Computed values

According to r2SCAN+rVV10, Y₃Ga₅ intermetallic (Pnma) has a computed band gap of 0.00 eV.
According to HSE06 hybrid DFT, Sr2GeSiAs4 (I-4) has a computed band gap of 1.01 eV.
At the r2SCAN meta-GGA level, Ba₁₆Zr₃Ti₁₂MoO₄₈ (Cm) shows a computed band gap of 0.47 eV.
According to DD-r2SCANH, the calcium nickel oxide Ca₄NiO₆ (R-3c) has a computed band gap of 3.59 eV.
According to r2SCAN+rVV10, SrGa2Sb2O7 (R32) has a computed band gap of 3.54 eV.
At the HSE06 hybrid DFT level, Rb₂CdSiTe₄ (I-42m) shows a computed band gap of 1.87 eV.
At the HSE06 hybrid DFT level, Zn(C4H6N2)(HPO3) (P21/c) shows a computed band gap of 5.71 eV.
At the HSE06 hybrid DFT level, the barium zinc oxide BaZn₂O₃ (Immm) shows a computed band gap of 3.13 eV.
At the r2SCAN+rVV10 level, the bismuth tantalum sulfide Bi₂Ta₃S₆ (P6₃/mcm) shows a computed band gap of 0.00 eV.
According to r2SCAN+rVV10, the thallium iodide TlI₇ (P-1) has a computed band gap of 1.06 eV.
At the G0W0 with spin-orbit coupling level, ZnBeGe₂N₄ (Pc) shows a computed band gap of 4.25 eV.
At the DD-r2SCANH level, forsterite (Mg₂SiO₄) shows a computed band gap of 8.98 eV. Experiment gives it a band gap of 7.8 eV (forsterite).
At the PBE0 level, the iron aluminum oxide FeAl₃₁O₄₈ (R3) shows a computed band gap of 5.03 eV.
According to G0W0 with spin-orbit coupling, Ba₈As₅Cl (I-4) has a computed band gap of 1.87 eV.
At the HSE06 hybrid DFT level, galena (PbS) (Fm-3m) shows a computed band gap of 0.87 eV. In experiments on PbS (Fm-3m), the band gap is 0.4 eV (galena).
At the HSE06 hybrid DFT level, Zn₂Sn₂AsP₃ (C2) shows a computed band gap of 1.46 eV.
At the r2SCAN meta-GGA level, Pt4Zn3Al (I4/mmm) shows a computed band gap of 0.00 eV.
At the HSE06 hybrid DFT level, Cd₅OS₄ (I-4m2) shows a computed band gap of 1.77 eV.
According to HSE06 hybrid DFT, the lutetium bismuth niobium oxide LuBi₁₅Nb₁₆O₆₄ (P1) has a computed band gap of 3.84 eV.
According to r2SCAN+rVV10, La₂SbN (Cmce) (remark: without spin-orbit coupling) has a computed band gap of 0.08 eV.
At the HSE06 hybrid DFT level, the barium arsenide BaAs₃ (C2/m) shows a computed band gap of 0.00 eV.
At the r2SCAN meta-GGA level, anti-NiAs-type NbN shows a computed band gap of 0.00 eV. Measurements on NbN (phase not stated) find a band gap of 0 eV (a metal, no gap).
According to r2SCAN meta-GGA, L10 VIr (P4/mmm) has a computed band gap of 0.00 eV.
At the HSE06 hybrid DFT level, defect chalcopyrite ZnAl₂Te₄ shows a computed band gap of 2.47 eV.